Simulation summary

1. Mg₃Y₃PtCu₂ in P6̄2m, No. 189, at 8 GPa: MS2 density of states within about 0.2 eV of the Fermi energy 0.961 states/eV per atom
2. NbRuCoAl in F4̄3m, No. 216: WC density of states within about 0.2 eV of the Fermi energy 0.533 states/eV per atom, average vF 2.862 10⁵ m/s, DOS spin polarization near EF 76.81 %, largest on-site spin moment 0.842 μB
3. Hg₂Mg₃Te₅ in R3m, No. 160: HSE06 theoretical Eg^dir 1.210 eV
4. In₂AlP₃ in Imm2, No. 44, with the lattice vectors of In₂AlAs₃: r2SCAN theoretical Eg^dir 1.141 eV